First-principles data

- bare molybdenum(110), reaction [C4H9S]* + MoCp2H2 → H* + [C4H9S]MoH(C5H5)2* (MoCp2H2 = bis(cyclopentadienyl)dihydridomolybdenum) at a full inhibitor layer of butanethiol (bound by BuSH → C4H9S* + ½ H2; 5.9 per nm²), less one molecule per cell,, lateral cell area: 1.54 nm²: rev-vdW-DF2//r2SCAN+rVV10 (remark: not checked against measurements) final-state energy with products adsorbed, relative to reactants at infinite separation -0.08 eV, reaction energy from the separated reactants to the separated products 1.64 eV
- reaction Ni(dmap)2* + H* → Ni(dmap)* + Hdmap* on Ni/Si-terminated NiSi(111), Hdmap: 1-dimethylamino-2-propanol, dmap: 1-dimethylamino-2-propoxide: rev-vdW-DF2 (remark: this method puts whole depositions too far uphill) reaction energy at infinite separation of the adsorbed species -1.91 eV
- organosilicate glass (SiCOH) with one methyl group to each Si (modelled as Si22C22O33H66), reaction Si-CH3 + NH3 → Si-NH2 + CH4 of one molecule with one Si-CH3 bond, at one 1.84 Å bond picked for a low product, with the attacked Si bonded to 3 O and 1 C, and the leaving C to 3 H and 1 Si at angles of 110°, 112° and 112° to the bond: rev-vdW-DF2 on r2SCAN+rVV10 geometries (remark: the same calculation in r2SCAN+rVV10 missed its lab check on reaction energies; the glass is a bond-switching model) net reaction energy (zero at infinitely separated molecule and glass, byproduct evolved as free gas, exothermic negative) -0.74 eV
- amorphous Si3N4 with 4.3 NH2 and 4.3 NH per nm², reaction N-H* + MoCl5 → N-MoCl4* + HCl at a full inhibitor layer of 1,2-ethanedithiol (bound by ethanedithiol + NH2* → C2H5S2* + NH3; 3.4 per nm²), less one molecule per cell,, 1.16 nm² cell: r2SCAN+rVV10 (remark: not checked against measurements; its edge-sharing tetrahedra may be unusually reactive; one patch of a glass that a learned potential made; the reference layer relaxed to a lower form; the separated products may be too high; the slab has a lower form) reaction energy from the separated reactants to the separated products 0.03 eV
- surface dissociation step CH₃NCH₂* + * → CH₃NCH* + H* on Al/Rh-terminated RhAl(110): rev-vdW-DF2 (remark: not checked against measurements) reaction energy at infinite separation of the adsorbed species -0.35 eV
- Zn(C₂H₅)* + RuF₅* → Zn(C₂H₅)F* + RuF₄* on Ru(0001): rev-vdW-DF2 (remark: this method puts whole depositions too far uphill) reaction energy at infinite separation of the adsorbed species -0.30 eV
- CH₂OH* ⟶ CHOH* + H* at the Si-terminated (011) facet of PtSi (lattice constants b < a < c): r2SCAN+rVV10//rev-vdW-DF2 (remark: not checked against measurements) reaction energy at infinite separation of the adsorbed species 0.31 eV
- bridged organosilica glass (SiCOH) with 25% CH₂ and 75% O bridges (simulated as Si₃₂C₁₆O₄₈H₃₂), reaction Si-O + HF → Si-F + H-O of one molecule with one Si-O bond, single site chosen for a low-energy transition state: bond length 1.62 Å, Si under attack with 3 O and 1 C neighbors, departing O with 2 Si neighbors and a bond angle of 127°: r2SCAN+rVV10 (remark: this method missed its lab check on reaction energies; the glass is a bond-switching model; the attacked bond doesn't fully break) ΔE_rxn (vs. free molecule + empty glass, negative = favourable) 0.06 eV